Calculated properties

* AlF3 on Mo(111): detailed balance with unit sticking on RPBE//rev-vdW-DF2 (remark: the same calculation in rev-vdW-DF2 missed its lab check on binding energies) lg(k_des/s⁻¹) at T = 200 °C -9.1, lg(k_des/s⁻¹) at T = 300 °C -4.6, lg(k_des/s⁻¹) at T = 400 °C -1.4
* SiClF3 on CsCl-type RuSi(110) terminated by both Ru and Si: detailed balance with unit sticking on rev-vdW-DF2 (remark: this method missed its lab check on binding energies) lg(k_des/s⁻¹) at T = 200 °C 13.4, lg(k_des/s⁻¹) at T = 300 °C 13.7, lg(k_des/s⁻¹) at T = 400 °C 13.8
* CH3CH(CH3)NCH2 surface species on a CoSi2(111) slab with silicon termination: detailed balance with unit sticking on r²SCAN+rVV10//rev-vdW-DF2 (remark: the same calculation in rev-vdW-DF2 missed its lab check on binding energies) lg(k_des/s⁻¹) at T = 200 °C 0.5, lg(k_des/s⁻¹) at T = 300 °C 3.6, lg(k_des/s⁻¹) at T = 400 °C 5.8
* adsorbed cyclo[CH(SiH3)CHCHCHCH] on the Si-terminated tetragonal MoSi2(112) surface: detailed balance with unit sticking on rev-vdW-DF2 (remark: this method missed its lab check on binding energies) lg(k_des/s⁻¹) at T = 200 °C 0.9, lg(k_des/s⁻¹) at T = 300 °C 3.9, lg(k_des/s⁻¹) at T = 400 °C 6.0
* Al(N(CH3)2)2(CH3) adsorbed on Al-terminated Al3Ti(110): detailed balance with unit sticking on rev-vdW-DF2 (remark: this method missed its lab check on binding energies) lg(k_des/s⁻¹) at T = 200 °C -6.4, lg(k_des/s⁻¹) at T = 300 °C -1.7, lg(k_des/s⁻¹) at T = 400 °C 1.5
* adsorbed AlClI2 on Al-terminated θ-CuAl2(001): detailed balance with unit sticking on rev-vdW-DF2 (remark: this method missed its lab check on binding energies) lg(k_des/s⁻¹) at T = 200 °C -4.6, lg(k_des/s⁻¹) at T = 300 °C -0.9, lg(k_des/s⁻¹) at T = 400 °C 1.7
* (CH3)3CNH2 on Rh(111): detailed balance with unit sticking on optB88-vdW//rev-vdW-DF2 (remark: the same calculation in rev-vdW-DF2 missed its lab check on binding energies) lg(k_des/s⁻¹) at T = 200 °C 1.7, lg(k_des/s⁻¹) at T = 300 °C 4.4, lg(k_des/s⁻¹) at T = 400 °C 6.2
* (CH3)3CNH2 adsorbed on the Mo/N-terminated (001) surface of β-Mo2N: detailed balance with unit sticking on rev-vdW-DF2 (remark: this method missed its lab check on binding energies) lg(k_des/s⁻¹) at T = 200 °C 1.1, lg(k_des/s⁻¹) at T = 300 °C 3.9, lg(k_des/s⁻¹) at T = 400 °C 5.8
* HCl adsorbed on Si-terminated ZrSi2(021) (axes c < a < b): detailed balance with unit sticking on optB88-vdW//rev-vdW-DF2 (remark: the same calculation in rev-vdW-DF2 missed its lab check on binding energies; some starts fell apart, so it may be short-lived) lg(k_des/s⁻¹) at T = 200 °C 12.5, lg(k_des/s⁻¹) at T = 300 °C 12.8, lg(k_des/s⁻¹) at T = 400 °C 13.0
* AlF3* on γ-TiAl(110) with Al termination: detailed balance with unit sticking on r²SCAN+rVV10//rev-vdW-DF2 (remark: the same calculation in rev-vdW-DF2 missed its lab check on binding energies; the slab's lower magnetic state isn't used) lg(k_des/s⁻¹) at T = 200 °C -9.0, lg(k_des/s⁻¹) at T = 300 °C -4.6, lg(k_des/s⁻¹) at T = 400 °C -1.5
* CH3CH2I on Ni(111): detailed balance with unit sticking on r²SCAN+rVV10//rev-vdW-DF2 (remark: the same calculation in rev-vdW-DF2 missed its lab check on binding energies) lg(k_des/s⁻¹) at T = 200 °C 4.0, lg(k_des/s⁻¹) at T = 300 °C 6.1, lg(k_des/s⁻¹) at T = 400 °C 7.5
* Sc(Me-amd)3 adsorbed on Al/Sc-terminated Al3Sc(111), Me-amd: N,N'-dimethylacetamidinate: detailed balance with unit sticking on optB88-vdW//rev-vdW-DF2 (remark: the same calculation in rev-vdW-DF2 missed its lab check on binding energies) lg(k_des/s⁻¹) at T = 200 °C -5.7, lg(k_des/s⁻¹) at T = 300 °C -0.7, lg(k_des/s⁻¹) at T = 400 °C 2.8